Simulation summary

formula & space group & case & method & remark & result \\
\hline
As$_4$BaO$_{16}$SrZr$_2$ & #12 & +1.2% shear, axes [010] and [001] & DFT-PBEsol & - & strain-induced change in total energy 0.190 meV per atom; shear stress σ$_s$ 0.332 GPa \\
Mg$_2$S$_2$Te$_3$Zn$_3$ & #160 & -2% uniaxial strain parallel to [1-100] & PET-MAD-S 1.6 (machine-learned potential) & - & strain-induced change in total energy 1.845 meV per atom; σ (uniaxial, tension positive) -1.150 GPa \\
MnPd$_8$ & #139 & -1.5% (110) biaxial strain & PET-OMat-S (machine-learned potential) & - & strain-induced change in total energy 2.869 meV per atom; mean in-plane stress (negative in compression) -2.127 GPa \\
AgFe$_8$ & #139 & -2.4% (001) biaxial strain & EAM (force field) & - & strain-induced change in total energy 8.413 meV per atom; mean in-plane stress (negative in compression) -4.420 GPa \\
TiSiGe & Fdd2 & +1% uniaxial strain along [100] & DFT-r2SCAN & doubtful & strain-induced change in total energy 0.926 meV per atom \\
Cd$_4$GeO$_8$Si & #10 & +1.6% (010) biaxial strain & PET-MAD-S 1.6 (machine-learned potential) & - & strain-induced change in total energy 6.553 meV per atom; mean in-plane stress (negative in compression) 5.763 GPa \\
Nb$_2$NiTaW$_4$ & #12 & -1% (001) biaxial strain & PET-OMAD-S (machine-learned potential) & - & strain-induced change in total energy 3.505 meV per atom; mean in-plane stress (negative in compression) -3.555 GPa \\
Hg$_3$Se$_5$Zn$_2$ & #8 & +3% strain along the [100] axis, no transverse cell relaxation & DFT-r2SCAN & - & strain-induced change in total energy 6.596 meV per atom; σ (uniaxial, tension positive) 2.631 GPa \\
O$_2$Si & #180 & +1.6% strain along the [0001] axis, no transverse cell relaxation & optB88-vdW & - & strain-induced change in total energy 2.109 meV per atom; σ (uniaxial, tension positive) 3.109 GPa \\
CCoPdY$_2$ & #123 & +1% (001) biaxial strain & SevenNet-0 (machine-learned potential) & - & strain-induced change in total energy 2.549 meV per atom; mean in-plane stress (negative in compression) 2.263 GPa \\
stannite-type Cu$_2$HgSiTe$_4$ & - & -1% uniaxial strain parallel to [100] & DFT-PBEsol & - & strain-induced change in total energy 0.359 meV per atom; σ (uniaxial, tension positive) -0.404 GPa \\
MgRu$_4$Ti$_3$ & #166 & under biaxial strain of +2% in the (0001) plane, other dimensions fixed & PET-OMat-S (machine-learned potential) & - & strain-induced change in total energy 14.14 meV per atom; mean in-plane stress (negative in compression) 7.356 GPa \\
Al$_2$N$_5$Sc$_2$Y & #160 & -1% (0001) biaxial strain & DFT-r2SCAN & - & strain-induced change in total energy 3.699 meV per atom; mean in-plane stress (negative in compression) -5.280 GPa \\
Cl$_2$HgSSb$_2$Se & #8 & +2% (100) biaxial strain & DFT (LDA) & doubtful: it relaxed to a cell whose proportions differ from the given one's by over 8% & strain-induced change in total energy 2.629 meV per atom; mean in-plane stress (negative in compression) 0.871 GPa \\
Ge$_3$Se$_5$Sn$_2$ & #71 & -3% (001) biaxial strain & PET-MAD-S 1.6 (machine-learned potential) & - & strain-induced change in total energy 14.88 meV per atom; mean in-plane stress (negative in compression) -3.282 GPa \\
Ir2CoPdSi2 & P3m1 & -2% biaxial strain in the (0001) plane & DFT-HSE06 & doubtful & strain-induced change in total energy 13.88 meV per atom; mean in-plane stress (negative in compression) -7.936 GPa \\
Bi3SbSeTe5 & Pm & +1% biaxial strain in the (001) plane & GFN1-xTB (tight binding) & - & strain-induced change in total energy 1.101 meV per atom; mean in-plane stress (negative in compression) 0.601 GPa \\
As$_5$BGa$_2$In$_2$ & #8 & +2% strain along the [100] axis, no transverse cell relaxation & DFT-r2SCAN & - & strain-induced change in total energy 4.033 meV per atom; σ (uniaxial, tension positive) 2.835 GPa \\
Ge$_6$HfNi$_6$ & #191 & +1.5% (0001) biaxial strain & MACE-MPA-0 (machine-learned potential) & - & strain-induced change in total energy 5.276 meV per atom; mean in-plane stress (negative in compression) 3.957 GPa \\
F$_6$PtSr & #225 & under biaxial strain of +4.5% in the (001) plane, other dimensions fixed & SevenNet-0 (machine-learned potential) & - & strain-induced change in total energy 29.09 meV per atom; mean in-plane stress (negative in compression) 3.687 GPa \\
Cr$_2$S$_3$Se & #156 & +1% (0001) biaxial strain & PET-OMat-S+D3(BJ) (machine-learned potential) & - & strain-induced change in total energy 2.376 meV per atom; mean in-plane stress (negative in compression) 2.361 GPa \\
SeTe$_4$Zn$_5$ & #8 & +3% uniaxial strain parallel to [001] & CHGNet 0.3.0 (machine-learned potential) & - & strain-induced change in total energy 2.494 meV per atom; σ (uniaxial, tension positive) 0.968 GPa \\
wurtzite SZn & - & +1.5% (11-20) biaxial strain & Stillinger-Weber (force field) & - & strain-induced change in total energy 2.644 meV per atom; mean in-plane stress (negative in compression) 1.385 GPa \\
Mo$_3$Ta$_3$W$_2$ & #71 & +1.6% uniaxial strain parallel to [010] & EAM (force field) & - & strain-induced change in total energy 3.688 meV per atom; σ (uniaxial, tension positive) 4.490 GPa \\